DFT results

According to DFT (r2SCAN), Ga7BAs4Sb4 (P1) has a lattice constant a of 4.106 Å, a lattice constant b of 7.063 Å and a lattice constant c of 14.23 Å.
According to vdW-DF2, Sn substituting for V in TaVGe (P-62m) (1 in 9) has a density of states within about 0.4 eV of the Fermi level of 0.822 states/eV per atom, a net spin moment of the cell of 0.004 μB and a largest spin moment on one atom of 0.001 μB.